Task: estimate the scalar-relativistic LDA result for a pair of neutral Tc and Au atoms in vacuum (lowest electronic state found, classical scattering by the repulsive part of the potential, by centre-of-mass energy) (remark: not checked against measurements).
Answer: transport cross section at 100 eV 5.11 Å², transport cross section at 300 eV 3.40 Å², transport cross section at 1000 eV 2.02 Å² and transport cross section at 3000 eV 1.14 Å²

Task: estimate the scalar-relativistic PBE0 result for a pair of neutral Ar and Rb atoms in vacuum (lowest electronic state found, classical scattering by the repulsive part of the potential, by centre-of-mass energy) (remark: not checked against measurements).
Answer: transport cross section at 100 eV 4.53 Å², transport cross section at 300 eV 2.54 Å², transport cross section at 1000 eV 1.19 Å² and transport cross section at 3000 eV 0.570 Å²

Q: What does scalar-relativistic r2SCAN give for a pair of neutral B and Tc atoms in vacuum (lowest electronic state found, classical scattering by the repulsive part of the potential, by centre-of-mass energy) (remark: not checked against measurements)?
A: The transport cross section at 100 eV is 2.31 Å², the transport cross section at 300 eV is 1.33 Å², the transport cross section at 1000 eV is 0.610 Å² and the transport cross section at 3000 eV is 0.263 Å².

Task: estimate the scalar-relativistic MP2 result for an isolated pair of neutral Be and Rh atoms (lowest electronic state found, classical scattering by the repulsive part of the potential, by centre-of-mass energy) (remark: not checked against measurements).
Answer: transport cross section at 100 eV 2.13 Å², transport cross section at 300 eV 1.19 Å², transport cross section at 1000 eV 0.537 Å² and transport cross section at 3000 eV 0.226 Å²

Task: estimate the scalar-relativistic LDA result for a pair of neutral Nb and Tc atoms in vacuum (lowest electronic state found, classical scattering by the repulsive part of the potential, by centre-of-mass energy) (remark: not checked against measurements).
Answer: transport cross section at 100 eV 4.26 Å², transport cross section at 300 eV 2.93 Å², transport cross section at 1000 eV 1.73 Å² and transport cross section at 3000 eV 0.914 Å²

Q: What does scalar-relativistic MP2 give for a pair of neutral Pd and Te atoms in vacuum (lowest electronic state found, classical scattering by the repulsive part of the potential, by centre-of-mass energy) (remark: not checked against measurements)?
A: The transport cross section at 100 eV is 5.31 Å².

Q: What does scalar-relativistic ωB97M-V give for a pair of neutral V and Co atoms in vacuum (lowest electronic state found, classical scattering by the repulsive part of the potential, by centre-of-mass energy) (remark: not checked against measurements)?
A: The transport cross section at 100 eV is 2.88 Å², the transport cross section at 300 eV is 1.81 Å², the transport cross section at 1000 eV is 0.999 Å² and the transport cross section at 3000 eV is 0.520 Å².

Task: estimate the scalar-relativistic Hartree-Fock result for a pair of neutral Br and Lu atoms in vacuum (lowest electronic state found, classical scattering by the repulsive part of the potential, by centre-of-mass energy) (remark: not checked against measurements).
Answer: transport cross section at 100 eV 5.05 Å², transport cross section at 300 eV 3.12 Å², transport cross section at 1000 eV 1.73 Å² and transport cross section at 3000 eV 0.964 Å²